With MACE-MPA-0 (machine-learned potential), we obtain for KSeBiS [No. 8] (remark: doubtful: the cell is unstable against strain in DFT) a shear modulus (Hill average) of 5.12 GPa, a Young's modulus (Hill average) of 13.35 GPa, a Poisson's ratio (Hill average) of 0.302, a longitudinal speed of sound in a polycrystal of 2.066 km/s, a transverse speed of sound in a polycrystal of 1.099 km/s and an elastic Debye temperature of 111.6 K. Calculations on MgAuPd2 [P4/mmm] with rSCAN (remark: doubtful: it includes the strain energy of another functional's geometry) yield a formation energy of -0.6 eV/atom. With r2SCAN, we obtain for KSrRhH6 (potassium strontium rhodium hydride) [No. 216] ((110) in-plane biaxial strain of +2%) a static dielectric constant of 8. Calculations on La2GaSi2Ge [P-6m2] with PET-OMat-S (machine-learned potential) yield a formation energy of -0.7 eV/atom. Calculations on Co2AlSi2 (cobalt aluminum silicide) [No. 164] ((10-10) in-plane biaxial strain of -0.75%) with HSE12s yield a computed band gap of 0.0 eV. Calculations on Fr2ScInI6 [Fm-3m] (on the lattice of Fr2YInI6) with DD-RSH-CAM yield a computed smallest direct gap of 4.008 eV. Calculations on ordered ScTe0.5Se0.5 [No. 166] with rev-vdW-DF2 (remark: doubtful: it includes the strain energy of another functional's geometry) yield a formation energy of -1.4 eV/atom. Calculations on Ti2IrN (titanium iridium nitride) [No. 166] with HSE06 yield a density of states within about 0.2 eV of the Fermi level of 0.524 states/eV per atom and a mean Fermi velocity of 5.064 10⁵ m/s.